Simulation summary

| Crystal | Space group | System | Functional | Average strain perpendicular to the loading direction [%] |
|---|---|---|---|---|
| Nb2CoCu | I4/mmm | -1.5% uniaxial strain along [110] | r2SCAN meta-GGA | 0.417 |
| titanium tantalum antimonide Ti₅TaSb₂ | P4̄m2, No. 115 | ε_[001] = +1%, uniaxial | r2SCAN meta-GGA | -0.270 |
| MgZn₄Se₂Te₃ | R3m, No. 160 | ε_[112̄0] = -2%, uniaxial | r2SCAN meta-GGA | 0.553 |
| intermetallic ZrIr₆Al | P4/mmm, No. 123 | ε_[001] = +2%, uniaxial | r2SCAN meta-GGA | -0.752 |
| lanthanum gallium nitride LaGaN₂ | P3₁21, No. 152 | ε_[0001] = -3.6%, uniaxial | HSE06 hybrid DFT | 0.912 |
| intermetallic TaTiCo₂ | P4/mmm, No. 123 | ε_[001] = -4.5%, uniaxial | r2SCAN meta-GGA | 1.607 |
| ilmenite-type ZnSnO₃ | R3̄, No. 148 | ε_[0001] = -3%, uniaxial | HSE06 hybrid DFT | 0.651 |
| zirconium titanium silicide ZrTi₂Si₂ | P4/mbm, No. 127 | ε_[001] = -2%, uniaxial | r2SCAN meta-GGA | 0.481 |